1. ScZr3Ni2 (Fmm2): PBEsol density ρ 6.83 g/cm^3, density of states at the Fermi level 1.15 per eV per atom
2. RhPS (Pmn21): r2SCAN density ρ 5.91 g/cm^3, crystal binding energy relative to isolated atoms 4.75 eV/atom [experimental value: RhPS (pyrite type): density 6.14 g/cm³ (298 K, X-ray density)]